crystal, space group, method, result
Li4Ca(BO3)2, #58, r²SCAN, B 2p PDOS per atom integrated over occupied states 1.1; normalized first moment of the occupied B 2p projected density of states about the VBM -3.92 eV; O 2p PDOS per atom integrated over occupied states 5.2; normalized first moment of the occupied O 2p projected density of states about the VBM -2.21 eV
CaBi2SnO8, #65, r²SCAN, Bi 6s PDOS per atom integrated over occupied states 1.0; normalized first moment of the occupied Bi 6s projected density of states about the VBM -9.01 eV; Bi 6p PDOS per atom integrated over occupied states 1.1; normalized first moment of the occupied Bi 6p projected density of states about the VBM -3.96 eV; Sn 5s PDOS per atom integrated over occupied states 0.7; normalized first moment of the occupied Sn 5s projected density of states about the VBM -6.44 eV
Y2CuAl, #123, r²SCAN, Y 4d PDOS per atom integrated over occupied states 2.2; barycentre of the filled part of the Y 4d band referenced to the Fermi energy -1.96 eV; Cu 3d PDOS per atom integrated over occupied states 9.7; barycentre of the filled part of the Cu 3d band referenced to the Fermi energy -3.15 eV; Al 3p PDOS per atom integrated over occupied states 2.3; barycentre of the filled part of the Al 3p band referenced to the Fermi energy -1.92 eV
Co2TaTe6, #12, r²SCAN+rVV10, Te 5p PDOS per atom integrated over occupied states 4.2; barycentre of the filled part of the Te 5p band referenced to the Fermi energy -3.40 eV
Rb2MgNp2S6, #12, r²SCAN+rVV10, Rb 4p PDOS per atom integrated over occupied states 6.0; normalized first moment of the occupied Rb 4p projected density of states about the VBM -10.53 eV; Np 6d PDOS per atom integrated over occupied states 2.3; Np 5f PDOS per atom integrated over occupied states 3.9; normalized first moment of the occupied Np 5f projected density of states about the VBM -0.66 eV; S 3p PDOS per atom integrated over occupied states 4.8
LaAlSn, #109, r²SCAN, La 5d PDOS per atom integrated over occupied states 2.2; barycentre of the filled part of the La 5d band referenced to the Fermi energy -2.02 eV; La 4f PDOS per atom integrated over occupied states 0.1; barycentre of the filled part of the La 4f band referenced to the Fermi energy -1.77 eV; Al 3p PDOS per atom integrated over occupied states 2.1; barycentre of the filled part of the Al 3p band referenced to the Fermi energy -3.18 eV
C8H3F2MnO5, #14, r²SCAN+rVV10, Mn 3d PDOS per atom integrated over occupied states 6.0; normalized first moment of the occupied Mn 3d projected density of states about the VBM -1.72 eV; H 1s PDOS per atom integrated over occupied states 0.7; normalized first moment of the occupied H 1s projected density of states about the VBM -5.52 eV; C 2p PDOS per atom integrated over occupied states 2.3; normalized first moment of the occupied C 2p projected density of states about the VBM -5.11 eV
La2USe5, #62, r²SCAN+rVV10, La 5d PDOS per atom integrated over occupied states 1.8; La 4f PDOS per atom integrated over occupied states 0.2; normalized first moment of the occupied La 4f projected density of states about the VBM -2.10 eV; U 6d PDOS per atom integrated over occupied states 2.4; U 5f PDOS per atom integrated over occupied states 2.9; normalized first moment of the occupied U 5f projected density of states about the VBM -0.89 eV
BaVMo2O8, #164, r²SCAN+U, O 2p PDOS per atom integrated over occupied states 4.8; normalized first moment of the occupied O 2p projected density of states about the VBM -5.20 eV
NiSb3(PO4)6, #146, r²SCAN+U, Ni 3d PDOS per atom integrated over occupied states 7.7; normalized first moment of the occupied Ni 3d projected density of states about the VBM -4.37 eV; Sb 5s PDOS per atom integrated over occupied states 0.6; normalized first moment of the occupied Sb 5s projected density of states about the VBM -10.38 eV; Sb 5p PDOS per atom integrated over occupied states 1.1; normalized first moment of the occupied Sb 5p projected density of states about the VBM -7.00 eV
Pt2RhTe6, P-31m, r²SCAN+rVV10, Pt 5d PDOS per atom integrated over occupied states 8.8; barycentre of the filled part of the Pt 5d band referenced to the Fermi energy -4.12 eV; Rh 4d PDOS per atom integrated over occupied states 8.3; barycentre of the filled part of the Rh 4d band referenced to the Fermi energy -2.84 eV; Te 5s PDOS per atom integrated over occupied states 1.9; barycentre of the filled part of the Te 5s band referenced to the Fermi energy -11.79 eV
Pb3SnI2Br6, #12, r²SCAN+rVV10, Pb 6s PDOS per atom integrated over occupied states 2.0; normalized first moment of the occupied Pb 6s projected density of states about the VBM -7.02 eV; Pb 6p PDOS per atom integrated over occupied states 1.4; Sn 5s PDOS per atom integrated over occupied states 2.0; normalized first moment of the occupied Sn 5s projected density of states about the VBM -4.93 eV; Sn 5p PDOS per atom integrated over occupied states 1.4